DFT results

compound; symmetry; system; method; remark; result
hydrogen interstitial (H_i) in amorphous In-Sn oxide with In:Sn = 9:1; -; structure 3, 153 atoms per cell; r²SCAN + transition-state theory; "a learned potential made the glass; not checked against measurements"; "H/D isotope effect on diffusivity (D_H/D_D) at 100 °C 2.1; H/D isotope effect on diffusivity (D_H/D_D) at 200 °C 1.9; H/D isotope effect on diffusivity (D_H/D_D) at 300 °C 1.7; H/D isotope effect on diffusivity (D_H/D_D) at 400 °C 1.6"
wurtzite AlN; P63mc; Ga on Al's site next to a vacancy of Al, net spin 2 μB at charge -1 and 1 μB at charge -2; DD-r²SCAN; -; "total mass-weighted distortion ΔQ (-1/-2) 1.24 amu^½ Å; largest atom displacement on changing charge state, -1/-2 0.12 Å"
amorphous In-Zn mixed oxide with a molar In-to-Zn ratio of 1:3; -; "O atom (bonded to 4 Zn; 3.90 Å from the defect) at an O vacancy (charge +2; the missing O was bonded to 1 In and 3 Zn; nearest metals Zn at 2.1 Å, Zn at 2.1 Å, In at 2.5 Å, Zn at 2.8 Å and In at 3.3 Å)"; r²SCAN; "not checked against measurements; a learned potential made the glass; without the cell's charged background, about 0.2 eV higher per unit of positive charge; with the core hole its sign may differ"; "ΔE_B(O 1s, initial state) with respect to the pristine-film O average 0.07 eV; ΔE_B(O 1s, initial state) with respect to the same site in the defect-free cell -0.01 eV"
the aqueous conversion of [Ca(C2H5O7P2)(H2O)6]⁻ (distorted capped trigonal prismatic, singlet, ligand bound by 1 phosphoryl O, protonated at alcohol O and phosphoryl O) to [Ca(C2H5O7P2)(H2O)5]⁻ (pentagonal bipyramidal, singlet, ligand bound by 2 phosphoryl O, protonated at alcohol O and phosphoryl O); -; "balanced by liquid water; ligand, in any protonation state: 1-hydroxyethane-1,1-diphosphonate"; ωB97M-V/SMD//B3LYP-D4 with no outer waters; not checked against measurements; standard-state Gibbs free energy change (25 °C) -4.5 kJ mol⁻¹
bare Ir(111); -; "C atom (in C4H10AlO; bonded to H, O and 2 C) of the adsorbed product of the step AlMe2(OiPr) → AlMe(OiPr)* + Me*, coverage 0.98 per nm²"; RPBE ΔSCF on r²SCAN+rVV10 geometries; "its lab check passed, but had no case like this; the product may have lower forms"; C 1s core-level binding energy (CLBE, Fermi-level reference, aligned to one measured peak) 285.66 eV
a-InGaZnO4 surface with an areal OH density of 6.9 × 10¹⁴ cm⁻²; -; reaction OH* + NH3 → NH2* + H2O (surface group's replacement), in-plane supercell area of 1.16 nm²; HSE06-D3(BJ)//r²SCAN+rVV10; one patch of a glass that a learned potential made; "computed thin-slab E_g including surface states prior to reaction 3.01 eV; E_HOMO (slab, vs. vacuum, before reaction) -6.69 eV; vacuum-aligned lowest empty level of the slab before the surface reaction -3.68 eV; computed electronic gap of the thin slab model with its surface states following the reaction and release of any volatile product 3.00 eV; energy of the slab's highest occupied state with respect to vacuum after reaction and desorption of any gaseous byproduct -6.38 eV; lowest unoccupied orbital energy of the slab on the vacuum scale after the step, once any gaseous product has left -3.38 eV"
bulk ZnTe (F-43m) in which Al substitutes for 6.25% of the Zn (N_Al = 1.1×10²¹ cm⁻³); -; periodically arranged neutral impurities, cell dimensions from r2SCAN+rVV10 for the undoped crystal, no spin-orbit interaction; LAK on r²SCAN geometries; not checked against measurements; free-electron density normalized to the dopant density (n/N_dop) 1
amorphous In-Zn mixed oxide with a molar In-to-Zn ratio of 1:5; -; "Zn atom (neighbours O at 1.94, 1.96 and 2.03 Å; H at 1.70 Å; nearest metal Zn at 3.00 Å; 1.7 Å from the defect) at an O vacancy holding one H (charge -1; as H on metal; the missing O was bonded to 2 In and 2 Zn; nearest metals Zn at 1.8 Å, In at 2.3 Å, In at 2.4 Å, Zn at 2.7 Å and Zn at 3.6 Å)"; r²SCAN ΔSCF; "not checked against measurements; a learned potential made the glass; it may ionize in a larger cell; metals trap two of the electrons, and in HSE06 such forms are almost never as stable as charge +1; without the cell's charged background, about 0.2 eV higher per unit of positive charge"; core-electron binding energy shift ΔCEBE of Zn 2p from the Zn mean in the defect-free film 0.18 eV
amorphous In-Zn mixed oxide with a molar In-to-Zn ratio of 5:1; -; In atom (bonded to 6 O at 2.11 to 2.44 Å), quenched sample no. 7, free of defects; r²SCAN; "such values missed their lab check, which had only other elements; a learned potential made the glass"; "C_Q(¹¹⁵In) -175 MHz; quadrupolar asymmetry 0.88"
dissociation of adsorbed AlH3(N(CH3)3) into adsorbed AlH3 and adsorbed N(CH3)3 on Mo(110) with 10.7 O nm⁻² preadsorbed; -; in-plane cell area 1.12 nm²; r²SCAN+rVV10//rev-vdW-DF2; "the same calculation in rev-vdW-DF2 missed its lab check on clean surfaces' barriers; the layer rearranges into a higher form than its reference, and a lower one may exist; an adsorbed state may be short-lived; it may split as it lands; the layer has a lower arrangement that the search missed; only an estimate, as no saddle converged; further bonds break past the saddle"; forward activation barrier from the adsorbed reactant 1.41 eV
α-cristobalite SiO2(101) with a surface NH2 density of 4.9 nm⁻²; -; "band of the rock of CH3 bonded to C (mixed with the rock of CH3 bonded to N; rock of CH2 bonded to C and N; the highest in wavenumber of 3 such; one mode per cell) at the reacting site after the step N-H* + Hf(NEtMe)4 → N-Hf(NEtMe)3* + HNEtMe, in-plane cell area of 1.6 nm²"; r²SCAN+rVV10; "one of several forms of this termination; the product may have lower forms"; portion of the band attributable to the stated motion 26 %
an extra In atom in amorphous TiO2; -; charge +3, mean over cells; PBEsol on r²SCAN geometries; "not checked against measurements; a learned potential made the glass; a lower path may be missing"; effective migration barrier over 10 Å, measured from the lowest site 2.70 eV